Calculated properties

PET-OMat-S (machine-learned potential) predicts that Ta<sub>3</sub>NbC<sub>2</sub>N<sub>2</sub> [Pmm2] has a frequency of the lowest Γ-point optical mode (negative values denote imaginary frequencies) of 92.47 cm^-1.
r2SCAN predicts that SnSi7 [Cm] (+1.6% biaxial strain in the (001) plane) has a frequency of the lowest Γ-point optical mode (negative values denote imaginary frequencies) of 80.86 cm^-1.
r2SCAN predicts that In<sub>5</sub>GaAs<sub>3</sub>PSb<sub>2</sub> [P1] ((010)-plane biaxial strain: +2.4%, cell clamped out of plane) has a frequency of the lowest Γ-point optical mode (negative values denote imaginary frequencies) of 46.55 cm^-1.
CHGNet 0.3.0 (machine-learned potential) gives MgZnPbSnS<sub>4</sub> [P2/m] a frequency of the lowest Γ-point optical mode (negative values denote imaginary frequencies) of 23.15 cm^-1.
rev-vdW-DF2 predicts that COTe [R3m] has a frequency of the lowest Γ-point optical mode (negative values denote imaginary frequencies) of 82.24 cm^-1.
r2SCAN predicts that SrH<sub>2</sub>CaO<sub>2</sub>BrCl [Cm] has a frequency of the lowest Γ-point optical mode (negative values denote imaginary frequencies) of 71.64 cm^-1, a mean high-frequency relative permittivity of 2.773 and an isotropically averaged refractive index n(λ → ∞) of 1.665.
PBEsol gives RbNaMg2Sb2 [P4mm] a frequency of the lowest Γ-point optical mode (negative values denote imaginary frequencies) of 66.73 cm^-1.
r2SCAN predicts that CrSe2 [Pa-3] (on the lattice of CrS2) has a frequency of the lowest Γ-point optical mode (negative values denote imaginary frequencies) of 100.4 cm^-1.
PET-OMat-S (machine-learned potential) gives VPt3 [Pm-3m] (+2% uniaxial strain along [111], other dimensions held) a frequency of the lowest Γ-point optical mode (negative values denote imaginary frequencies) of 94.03 cm^-1.
PBEsol gives Ag2InGaTe4 [I-42m] a frequency of the lowest Γ-point optical mode (negative values denote imaginary frequencies) of 33.26 cm^-1.
PET-MAD-S 1.6 (machine-learned potential) predicts that Ba<sub>2</sub>IrO<sub>4</sub> [I4/mmm] has a frequency of the lowest Γ-point optical mode (negative values denote imaginary frequencies) of 98.80 cm^-1.
PBEsol gives RbScO<sub>2</sub> [P4/nmm] a frequency of the lowest Γ-point optical mode (negative values denote imaginary frequencies) of 74.03 cm^-1, a mean high-frequency relative permittivity of 3.362, a directionally averaged lattice thermal conductivity κ<sub>L</sub> at room temperature of 5.068 W/(m·K), a lattice thermal conductivity perpendicular to the c axis at room temperature of 6.069 W/(m·K), a phonon thermal conductivity along the c-axis at room temperature of 3.065 W/(m·K) and an average lattice thermal conductivity of the isotopically pure crystal at room temperature of 5.089 W/(m·K).
MACE-MPA-0+D3(BJ) (machine-learned potential) gives CsLiZnSe2 [I-4m2] a frequency of the lowest Γ-point optical mode (negative values denote imaginary frequencies) of 61.34 cm^-1.
MACE-MPA-0 (machine-learned potential) predicts that CaVNiAs<sub>2</sub> [I-4m2] has a frequency of the lowest Γ-point optical mode (negative values denote imaginary frequencies) of 83.81 cm^-1.
r²SCAN+D3(BJ)-ATM predicts that LaZrNbO<sub>6</sub> [P312] has a frequency of the lowest Γ-point optical mode (negative values denote imaginary frequencies) of 62.42 cm^-1, a mean high-frequency relative permittivity of 4.388, an isotropically averaged refractive index n(λ → ∞) of 2.095 and a birefringence Δn (n<sub>e</sub> − n<sub>o</sub>) of -0.197.
SevenNet-0+D3(BJ) (machine-learned potential) predicts that SrCuO<sub>6</sub>I [P312] (uniaxial strain ∥ [1-100]: +1.5%) has a frequency of the lowest Γ-point optical mode (negative values denote imaginary frequencies) of 105.8 cm^-1.